## cubic Ge (No. 227), Ni substituting for Ge at the 90° Shockley partial, Burgers vector 1/6⟨112⟩, line along ⟨110⟩, glide plane (111), core structure: glide set, with the single-period reconstruction, one defect per 16.1 Å of line
r²SCAN results
remark: this method missed its lab check in Si; the clean core has a lower form, which was corrected for
defect–dislocation binding energy at EF = EV + 0.02 eV, positive for attraction: 1.09 eV
defect–dislocation binding energy at EF = EV + 0.25 eV, positive for attraction: 1.06 eV